YBiMo2N6 in C2/c by HSE06 (remark: doubtful: it includes the strain energy of another functional's geometry) → energy relative to the composition-weighted average of YMoN3 and BiMoN3 in their C2/c forms -8.835 meV/atom